First-principles data

1. step c-[CH(SiI3)CHCHCHCH](ad) → c-[CH(SiI2)CHCHCHCH](ad) + I(ad) on the Si-terminated (112) facet of tetragonal-phase MoSi2: harmonic transition-state theory on RPBE//rev-vdW-DF2 (remark: the surface itself rearranges; the barrier may be too low, as DFT didn't follow the whole path) lg(k_rev/s⁻¹) at 300 °C, site-normalised, unit coverages 1.0